DFT results

With RPA@r²SCAN, we obtain for BSiGeP [Cc] a formation energy referenced to the I-42d phases of BSi2P and BGe2P of 1.922 meV/atom.
Calculations on B2Si3GeP2 [C2] with r²SCAN+SOC (remark: doubtful: it includes the strain energy of another functional's geometry) yield a formation energy referenced to the I-42d phases of BSi2P and BGe2P of 1.481 meV/atom.